BLYP run on BaCaZr2O6 (Amm2) finished: average electron effective mass = 0.86 m₀
DFT (PBEsol) run on Pd4Pt (R-3m, No. 166), uniaxial strain ∥ [0001]: +1% finished: mean atomic volume = 14.7 Å3/atom
vdW-DF-cx run on VSi2 (I4/mmm) finished: enthalpy of formation = -0.47 eV per atom [lab value: VSi2 (hexagonal, P6222): formation enthalpy = -125.6 kJ/mol]
DFT (PBEsol) run on Zr3Si3N8 (R3), +1.2% biaxial strain in the (0001) plane finished: calculated smallest valence-to-conduction band gap at the same k-point = 2.386 eV
revTPSS run on Sc4YN5 (Immm, No. 71), sheared by +4.5% between the [100] and [010] axes finished: calculated energy gap = 0.00 eV
SevenNet-0 (machine-learned potential) run on MoTiB3 (Cmcm, No. 63) (remark: without LO-TO splitting) finished: highest Γ-point phonon frequency = 784 cm⁻¹
DFT (r2SCAN) run on Mn3LuLiO8 (P3m1, No. 156) finished: net magnetic moment μ = 0.69 Bohr magnetons per atom
EAM (force field) run on Ag7Pd (Pmm2, No. 25) finished: K_0 = 107 GPa
MACE-MPA-0 (machine-learned potential) run on Sn3Ge3As8 (R-3m) finished: enthalpy of formation = 0.14 eV per atom
DFT (LDA) run on fluorite-type CoSi2 (Fm-3m), -1% biaxial strain in the (001) plane finished: D_calc = 5.218 g cm⁻³, average nearest-neighbor distance = 2.283 Å, shortest Co–X distance (X in the first shell) = 2.283 Å, maximum distance from Co to its first-shell neighbors = 2.283 Å, lattice strain perpendicular to the (001) planes = 1.228 % [lab value: unstrained CoSi2 (Fm-3m): density = 4.9 g/cm³ (300 K)]
PET-MAD-S 1.6 (machine-learned potential) run on NbPb2 (P6222) finished: c44 = 43.11 GPa, Poisson's ratio (Voigt–Reuss–Hill average) = 0.278, polycrystalline P-wave velocity = 3.584 km s⁻¹, transverse acoustic velocity v_T in polycrystalline form = 1.987 km s⁻¹, elastic Debye temperature θ_D = 231.0 K
DFT (PBEsol) run on In5GaTe4Se2, sheet, +1% biaxial strain in its plane finished: elastic strain energy = 1.026 meV/atom, average in-plane stress (tensile positive) = 0.618 N/m